Formula & Case & Theory & Remark & Barrier for reaching the tetragonal structure [meV per formula unit] \\
\hline
polar orthorhombic (Pca21) HfO$_{2}$ with C on 3.12% of the anion sites and compensating vacancies on 3.12% of the O sites & zero stress, Hf$_{32}$C$_{2}$O$_{60}$ supercell, homogeneous polarization switching via the tetragonal phase & r²SCAN+rVV10 & not checked against measurements; the tetragonal structure is distorted; the reversed state isn't stable & 71.2 \\
Pca2₁ Hf$_{0.5}$Zr$_{0.5}$O$_{2}$ with Al on 6.25% and P on 6.25% of the cation sites & zero pressure, single Hf$_{14}$Zr$_{14}$Al$_{2}$P$_{2}$O$_{64}$ SQS realization, uniform (no nucleation or domain walls) switching through the tetragonal phase & HSE06 on r²SCAN+rVV10 geometries & not checked against measurements; the tetragonal structure is distorted; the reversed state isn't stable & 11.3 \\
vacancy-compensated Al-doped Pca2₁ Hf$_{0.25}$Zr$_{0.75}$O$_{2}$, Al on 12.5% of cation sites and vacancies on 3.12% of O sites & zero pressure, single Zr$_{21}$Hf$_{7}$Al$_{4}$O$_{62}$ SQS realization, uniform (no nucleation or domain walls) switching through the tetragonal phase & HSE06 on r²SCAN+rVV10 geometries & not checked against measurements; a more distorted form of the stress-free polar phase is lower; the tetragonal structure is distorted; the reversed state isn't stable & 6.6 \\
polar orthorhombic (Pca21) Hf0.5Zr0.5O2 with Ca on 6.25% of the cation sites and compensating vacancies on 3.12% of the O sites & (001) film at -2% biaxial strain, one quasi-random Hf15Zr15Ca2O62 cell, uniform polarization reversal through the tetragonal structure & HSE06 on r²SCAN+rVV10 geometries & not checked against measurements; the tetragonal structure is distorted; the reversed state isn't stable & 33.2 \\